Computed values

## NiAs-type AlP [P63/mmc], B substituting for Al, 1 in 18
PET-OMat-S (machine-learned potential) results
substitution energy: 2.1 eV

## CoCrP$_{2}$ [P2$_{1}$/m], (001) face, 5.8 Å thick film
DFT (PBEsol) results
surface energy: 2.2 J/m2

## RuRh2Pt [P4mm], (110) surface, 5.7 Å film
DFT (r2SCAN) results
surface energy: 2.6 J/m2

## Ag$_{3}$Cu$_{7}$ [P4/mmm], (101) face, 5.6 Å thick film
DFT (PBEsol) results
work function: 4.5 eV

## YScCu$_{2}$ [P4/mmm], (110) face, 4.7 Å thick film
DFT (r2SCAN) results
computed band gap: 0.0 eV

## Mg$_{2}$NiAg [P4/mmm], (110) face, 15.2 Å thick film
DFT (r2SCAN) results
mean distance to the nearest neighbour: 2.649 Å
distance between the film's outermost nuclei: 13.27 Å
shortest distance between two atoms: 2.469 Å

## KInSe [Cmcm], (001) surface, 13.0 Å film
hybrid DFT (HSE06) results
computed band gap: 0.8 eV

## Ru$_{12}$AlGa$_{2}$ [I4/m]
DFT (PBEsol) results
formation energy: 0.0 eV/atom